Computed values

DFT (r2SCAN) run on quartz (silicon dioxide) (space group P3_221), V_Si, total magnetic moment 0 μB for q = 0 and 1 μB for q = -1, metastable configuration at q = 0 (remark: may be a broken-symmetry spin state; one charge is never the lowest (negative U); such values missed their lab check) finished: emission FWHM at 0 K for electron capture in charge state 0 = 0.52 eV, FWHM at 0 K of the luminescence from hole capture by a centre of charge -1 = 0.52 eV
DD-r2SCAN run on monoclinic HfO₂ (space group #14), Hf-site Tc, total magnetic moment 0 μB for q = +3 and 1 μB for q = +2 (remark: such values missed their lab check) finished: emission FWHM at 0 K for electron capture in charge state +3 = 0.52 eV
HISS run on 4H-carborundum, V_Si-V_Si associate, first defect on the hexagonal (h) and second on the cubic (k) Si site, net magnetic moment 6 μB at q = -2 and 5 μB at q = -3, not the lowest-energy form but a metastable one at q = -2 and -3 (remark: the same atoms are lower as another defect; the pair isn't bound at some charges; such values missed their lab check) finished: FWHM at 0 K of the luminescence from hole capture by a centre of charge -3 = 0.41 eV
hybrid DFT (HSE06) run on zinc-blende Si0.5Ge0.5, Mn_i, chemically ordered alloy, total spin moment of 5 μ_B in the +2 charge state and 4 μ_B in the +1 charge state (remark: such values missed their lab check) finished: FWHM at 0 K of the luminescence from hole capture by a centre of charge +1 = 0.11 eV